MACE-MPA-0+D3(BJ) (machine-learned potential) run on Al2 As1 Ga1 P2 (P3m1) finished: volume = 21 Å³/atom
PW91 run on Bi1 La1 Li3 P1 (P3m1) (remark: doubtful: it includes the strain energy of another functional's geometry) finished: formation energy = -0.9 eV/atom
PBEsol run on Cd1 S1 Se1 Sn1, 2D sheet finished: lattice constant a = 4.158 Å, lattice constant b = 4.299 Å, mean distance to the nearest neighbour = 2.558 Å, height between the outermost atoms = 2.713 Å, shortest distance from Cd to its first shell of neighbours = 2.491 Å, longest distance from Cd to its first shell of neighbours = 2.596 Å
HSE06@PBE run on Br1 K1 (Pm-3m) finished: calculated smallest direct gap = 5.544 eV [experiment: Br1 K1 (Fm-3m): band gap = 7.4 eV]
PBE+D3(BJ) run on ordered In0.5Ga0.5Se (P-6m2) finished: calculated band gap = 0.4 eV
rev-vdW-DF2 run on WMo3Te8 (Imm2), +2.4% uniaxial strain along [001] finished: energy relative to the unstrained cell = 5.024 meV/atom, uniaxial stress, positive in tension = 2.655 GPa
PBE run on Nb1 O6 Pb2 Ti1 (P4/mmm), external pressure of 10 GPa finished: change in volume = -5.055 %
PBE run on Co2CuAl2 (R-3m) finished: lattice constant a = 2.685 Å, lattice constant c = 30.64 Å, density = 6.130 g/cm³, mean distance to the nearest neighbour = 2.474 Å, longest distance from Co to its first shell of neighbours = 2.685 Å
PBE run on Cr1 Li1 Ru2 (Fm-3m), (001) in-plane biaxial strain of +1%, no out-of-plane cell relaxation (remark: without LO-TO splitting) finished: highest zone-center phonon = 489 cm-1
optB88-vdW run on Hf1 Rb4 Se4 (P-43m) (remark: doubtful) finished: hole mass (harmonic mean over directions) = 4.932 m_e
HSE06@PBE run on ordered Ga0.375Al0.625N (P3m1), P3m1-ordered, unlike-pair fraction 12% finished: calculated band gap = 4.0 eV
SCAN run on Mg4SSeTe2 (P-42m), +1% biaxial strain in the (001) plane finished: energy relative to the unstrained cell = 0.711 meV/atom, mean in-plane stress, positive in tension = 0.434 GPa
PBEsol run on ordered Pd2Ge0.5Sn0.5 (P-6m2) finished: formation energy = -0.5 eV/atom
PBE+U run on NaCaFeF6 (P-31c) finished: largest spin moment on one atom = 4.430 μB
MACE-MPA-0+D3(BJ) (machine-learned potential) run on SiGe3N4O2 (P1), +1.6% uniaxial strain along [010] finished: volume = 13 Å³/atom
MS2 run on Li1 O2 P1 (R-3m) (remark: doubtful: it includes the strain energy of another functional's geometry) finished: formation energy = -1.1 eV/atom
GFN1-xTB (tight binding) run on ordered Ga0.5Al0.5P (P3m1) finished: volume = 22 Å³/atom
MEAM (force field) run on Co1 Fe2 Ni1 (P4/mmm) finished: shear modulus (Hill average) = 57.41 GPa, Young's modulus (Hill average) = 156.9 GPa, elastic constant C11 = 211.6 GPa, elastic constant C12 = 191.9 GPa, elastic constant C13 = 183.5 GPa, elastic constant C33 = 226.5 GPa
PBE+D3(BJ) run on Au1 Cl4 Ga1 (C2/m), external pressure of 3 GPa finished: lattice constant a = 11.69 Å, lattice constant b = 3.525 Å, lattice constant c = 6.890 Å, density = 5.234 g/cm³, mean distance from the Cl site to its first shell of neighbours = 2.394 Å
PBEsol run on As1 Ga1 In1 P1 (Pm), -3% (100) biaxial strain finished: energy relative to the unstrained cell = 21.22 meV/atom, mean in-plane stress, positive in tension = -4.828 GPa
r2SCAN run on B1 Ga1 P2 (P-4m2), with the lattice vectors of AlBP2 (remark: without LO-TO splitting) finished: highest zone-center phonon = 675 cm-1
r2SCAN run on O4 Ta1 V1 (Cmc2_1), external pressure of 10 GPa finished: lattice constant a = 3.604 Å, lattice constant b = 15.11 Å, lattice constant c = 4.979 Å, density = 7.248 g/cm³, mean distance to the nearest neighbour = 1.902 Å, mean distance from the V site to its 7 nearest neighbours = 2.143 Å
PET-OMat-S (machine-learned potential) run on Ir1 Ni1 Ru2 (Pmm2) finished: volume = 13 Å³/atom
PET-OMAD-S (machine-learned potential) run on As1 Cd1 N1 Sn1 (R3m) finished: lowest optical phonon at the zone centre (negative if imaginary) = 41.58 cm⁻¹